compound	space group	system	method	result
strontium hafnium zirconium oxide Sr2HfZrO6	Amm2, #38	at 4 GPa	DFT-PBE	maximum distance from Zr to its first-shell neighbors 2.092 Å; relative volume variation -2.526 %
1T-PtSe2	P-3m1, #164	-	DFT-r2SCAN	mean density of states in a window of roughly ±0.2 eV centred on EF 0.190 states/eV per atom
SbFeO3	R3m, #160	+0.75% uniaxial strain along [0001]	r²SCAN+rVV10	mh* (harmonic average over directions) 1.404 m0; largest local magnetic moment (spin contribution) 3.977 μ_B
ruthenium oxide RuO4	C2/c, #15	-0.75% biaxial strain in the (100) plane	DFT-r2SCAN	me* 2.33 m0